Computed values

We ran r2SCAN meta-GGA on KCaH3 in Pnma, orthorhombic and found that its calculated direct band gap is 3.82 eV.